Within r2SCAN+D3(BJ), iridium incorporated on the vanadium sublattice (Ir<sub>V</sub>) in tetragonal scheelite bismuth vanadate in I4<sub>1</sub>/a (on 1 of 4 sublattice sites) is found to have a net spin magnetization integrated over the cell of 2 μB and a maximum site-projected spin moment of 0.827 μB.
Within PBEsol, Si substituting for B in CrGaB2O6 in R-3 (1 in 8) is found to have a net spin magnetization integrated over the cell of 13 μB and a maximum site-projected spin moment of 3.214 μB.
Within r2SCAN, a GaInSe<sub>3</sub>(010) slab in Cc (film thickness 6.0 Å) is found to have an ionization potential of 6.09 eV.
a Cu<sub>2</sub>GaPdSc<sub>4</sub>(10-10) slab in R-3m (film thickness 4.0 Å) was studied in r2SCAN, where its density of states within about 0.2 eV of the Fermi energy equals 1.018 states/eV per atom.
Within PBEsol, AsAuTe in P-1 is found to have a K<sub>0</sub> of 47 GPa.
A neutral gallium-site vacancy (V<sub>Ga</sub>) (next to 6 Ru and 3 Sc) in GaRuSc in P-62m (27-atom host supercell) was studied in r2SCAN, where its density of states within about 0.4 eV of the Fermi energy equals 0.554 states/eV per atom.
A (110)-cut slab of PdSc (film thickness ~9 Å) was studied in r2SCAN, where its density of states within about 0.2 eV of the Fermi energy equals 0.828 states/eV per atom.
Within LDA, GaSiTe4 in I-4 is found to have a density of states within about 0.4 eV of the Fermi energy of 0.620 states/eV per atom.
As<sub>3</sub>In<sub>5</sub>P<sub>2</sub> in I-4m2 was studied in PBEsol, where its lowest zone-centre optic mode frequency (negative when imaginary) equals 43.20 1/cm.
A neutral vanadium-on-gallium antisite (site 1 of 2) in Ga<sub>3</sub>SnV<sub>12</sub> in Pmmm (32-atom supercell, referenced to the pure elements) was studied in MS-PBEl (remark: doubtful: it includes the strain energy of another functional's geometry), where its defect formation energy equals 0.46 eV.
Within PET-MAD-S 1.6 (machine-learned potential), a neutral Mg vacancy (10-fold site) in SrMg5Zn2 in Immm (24-atom cell, from the pure elements) is found to have a defect formation energy of 1.00 eV.
Within LDA, an AlNi<sub>4</sub>Zn(100) slab in C2/m (film thickness 15.3 Å) is found to have a density of states within about 0.2 eV of the Fermi energy of 0.900 states/eV per atom.
A neutral cesium-on-potassium antisite (Cs<sub>K</sub>) in CsKSnZn in Amm2 (32-atom host supercell) was studied in r2SCAN, where its average nearest-neighbor outward relaxation at the defect site equals 0.051 Å and its displacement d<sub>max</sub> of the most displaced host atom equals 0.287 Å.
a Ga<sub>3</sub>Ge<sub>2</sub>Sc<sub>3</sub>Zn(10-10) slab in P-62m (film thickness 5.9 Å) was studied in LDA (remark: doubtful: it includes the strain energy of another functional's geometry), where its surface formation energy equals 1.24 J m⁻².
Titanium incorporated on the scandium sublattice (Ti<sub>Sc</sub>) in CsCl-type CoSc (on 1 of 16 sublattice sites) was studied in SCAN+rVV10 (remark: doubtful: the moment doesn't fit the electron count, so bands are partly filled on this k-mesh), where its theoretical E<sub>gap</sub> (HOMO-LUMO) equals 0.000 eV.
Within HSEsol+SOC, a mercury sulfide(100) slab in P4<sub>2</sub>/mnm (film thickness 14.3 Å) is found to have a theoretical E<sub>gap</sub> of 1.02 eV. As measured, bulk HgS (P3121) has a band gap of 2.0 eV (red form).